Formula  Space group  Theory  log-log slope of magnetic moment versus volume  B [GPa]
triclinic Co3Al2Si3  P-1  r²SCAN  2.75  163